{"compound": "amorphous SiO2 slab bearing 4.1 OH per square nanometer of surface", "system": "band of the antisymmetric Si-O stretch of OH bonded to Si (mixed with the bend of OH bonded to Si; one mode per cell) at the reacting site before the step O-H* + (O)2Hf(C5H5)(NMe2)* → (O)3Hf(C5H5)* + HNMe2 (earlier: HfCp(NMe2)3 binds at O-H and loses NMe2 as HNMe2, then the grafted group loses NMe2 as HNMe2 to another O-H), slab model with a cell area of 1.5 nm²", "method": "PBEsol", "remark": "one small patch, and a learned potential made the glass", "average bond length for the stretching mode [angstrom]": 1.614}